First-principles data

DFT-PBE predicts that ordered Mg₀.₅Zn₀.₅SnO₃ (space group Cm) has a volume of 13.1 Å³/atom.
PET-OMat-S (machine-learned potential) predicts that ordered Zr₀.₅Ti₀.₅Si (space group Pmn2₁) (+1% biaxial strain in the (010) plane) has an energy relative to the unstrained structure of 2.484 meV/atom and an average in-plane normal stress (+ tensile, − compressive) of 2.501 GPa.
DFT (r2SCAN) predicts that ruthenium cobalt nickel silicide (RuCo₂NiSi₈) (space group Cm) (at 12 GPa) has a volume of 12.5 Å³/atom.
HSE06@PBE gives LiBaLaHf3O9 (space group P3m1) a theoretical minimum vertical band gap of 5.940 eV.
DFT-PBE gives BaCaCr2O6 (space group P4/mmm) (-1% biaxial strain in the (001) plane) (remark: not the ground state; doubtful) a maximum site-projected spin moment of 1.826 μ_B.
DFT-PBEsol predicts that GeSSe (space group P1) has a formation energy of -0.28 eV per atom.
DFT-PBEsol gives MnRhCd₂ intermetallic (space group Fm3̄m) a N(E) within ~0.2 eV of EF of 0.558 states/eV per atom, a mean carrier speed at the Fermi energy of 4.706 10⁵ m/s, a spin polarisation in the vicinity of the Fermi level of -29.75 % and a maximum site-projected spin moment of 3.479 μ_B.
DFT-PBEsol gives InLiH2F2 (space group R3m) (at 2 GPa) a relative change in volume ΔV/V0 of -3.624 %.
DFT (r2SCAN) gives cubic tungsten trioxide (+1.6% biaxial strain in the (001) plane) an energy relative to the unstrained structure of 14.15 meV/atom and an average in-plane normal stress (+ tensile, − compressive) of 10.27 GPa.
vdW-DF-cx predicts that Hg2TeS (space group R-3m) has a DOS(EF) of 0.543 states/eV per atom.
DFT (r2SCAN) gives NiAs-type manganese selenide (space group P6₃/mmc) a maximum site-projected spin moment of 4.286 μ_B.
PET-OMat-S (machine-learned potential) gives PtPdSi2 (space group Pmc21) a ΔE relative to the P21/m configuration of 7.691 meV/atom.